DFT results

Task: estimate the optB88-vdW result for a Zr atom occupying a Sn lattice site in rhombohedral SnAu$_{5}$ (No. 155) (1 in every 4 substituted) (remark: doubtful: it includes the strain energy of another functional's geometry).
Answer: substitution energy -2.20 eV

Task: estimate the PBEsol result for a Zr atom occupying a Ta lattice site (site 2 of 2) in trigonal Ta$_{3}$BaK$_{2}$O$_{9}$ (No. 164) (1 in every 6 substituted).
Answer: substitution energy -1.61 eV